Compound	Space group	Case	Method	Remark	Result
tetragonal Ti3Mo2Zn(101) surface	P4/mmm, tetragonal	film thickness 6.0 Å	HSE06	doubtful: the average over energy may be far from the value at the Fermi level itself, and can even change the other way	density of electronic states g(E) within roughly 0.2 eV on either side of the Fermi level 0.819 states/eV per atom
TiNbMoZn	P4mm	-	PBEsol	-	density of electronic states g(E) within roughly 0.2 eV on either side of the Fermi level 0.836 states/eV per atom; avg. Fermi velocity v_F 2.801 10⁵ m/s; VRH shear modulus G 55.66 GPa; VRH-averaged elastic modulus E 150.2 GPa; c11 261.3 GPa; c12 143.8 GPa
orthorhombic Rh5In6(001) surface	Immm, orthorhombic	film thickness 6.8 Å	PBEsol	-	density of electronic states g(E) within roughly 0.2 eV on either side of the Fermi level 0.471 states/eV per atom
tetragonal Mg3RhCu2(110) surface	P4/mmm, tetragonal	film thickness 8.9 Å	r2SCAN	doubtful	density of electronic states g(E) within roughly 0.2 eV on either side of the Fermi level 0.611 states/eV per atom
SrMg2InGe	I4mm	-	HSEsol	-	density of electronic states g(E) within roughly 0.2 eV on either side of the Fermi level 0.222 states/eV per atom
orthorhombic MgZr3Pt2PdAl2(010) surface	Amm2, orthorhombic	film thickness 6.2 Å	LDA	doubtful	density of electronic states g(E) within roughly 0.2 eV on either side of the Fermi level 1.095 states/eV per atom
orthorhombic WRh2(010) surface	Pnma, orthorhombic	film thickness 4.3 Å	r2SCAN	-	density of electronic states g(E) within roughly 0.2 eV on either side of the Fermi level 1.121 states/eV per atom
monoclinic Pt4Ag	C2/m, monoclinic	-	r2SCAN	-	density of electronic states g(E) within roughly 0.2 eV on either side of the Fermi level 1.325 states/eV per atom
tetragonal AgSnBi(100) surface	I4mm, tetragonal	film thickness 6.7 Å	HSE06	doubtful	density of electronic states g(E) within roughly 0.2 eV on either side of the Fermi level 0.415 states/eV per atom
monoclinic Hf3TaSe8	P2/m, monoclinic	2D slab, layer count 2	rVV10	-	density of electronic states g(E) within roughly 0.2 eV on either side of the Fermi level 0.316 states/eV per atom
hexagonal Ti5Ru(10-10) surface	P63/mmc, hexagonal	film thickness 14.1 Å	r2SCAN	-	density of electronic states g(E) within roughly 0.2 eV on either side of the Fermi level 1.355 states/eV per atom
trigonal Ta2C (ditantalum carbide)	P-31m, trigonal	(10-11) surface plane, film thickness 10.1 Å	vdW-DF3-opt1	-	density of electronic states g(E) within roughly 0.2 eV on either side of the Fermi level 0.514 states/eV per atom
hexagonal ZrNbAlC(11-20) surface	P-6m2, hexagonal	film thickness 7.9 Å	HSE06	-	density of electronic states g(E) within roughly 0.2 eV on either side of the Fermi level 0.414 states/eV per atom
ZrMn2B2	I4/mmm	(100) surface, 10.1 Å film	HSE06	-	density of electronic states g(E) within roughly 0.2 eV on either side of the Fermi level 0.346 states/eV per atom; spin polarization near E_F 0.54 %; maximum atom-resolved spin moment 3.953 μ_B
tetragonal BaZnGe3	I4mm, tetragonal	-	EV93	-	density of electronic states g(E) within roughly 0.2 eV on either side of the Fermi level 0.317 states/eV per atom
MoNi2Al	P4/mmm	(110) surface, 3.8 Å film	r2SCAN+rVV10	-	density of electronic states g(E) within roughly 0.2 eV on either side of the Fermi level 0.806 states/eV per atom